DFT results

Calculations on CaMnCr₄Se₈ (F-43m) (uniaxial strain ∥ [111]: +1%, transverse dimensions constant) with PBEsol+DMFT yield a largest local d moment surviving at long times in the paramagnet of 4.802 μB and a maximum instantaneous local moment of a d shell of 4.823 μB.
Calculations on MoN₂ (P-6m2) (under biaxial strain of +2.25% in the (0001) plane, other dimensions fixed) with r²SCAN yield a strain energy E_s of 20.65 meV/atom and an average in-plane stress (tensile positive) of 15.00 GPa.